DFT results

crystal; case; method; remark; hafnium Bader net charge at a total defect charge of +3 [e]; hafnium Bader net charge at a total defect charge of 0 [e]
zircon (ZrSiO4); Hf-on-Si substitution; r²SCAN; this charge state isn't settled; 2.63; 2.55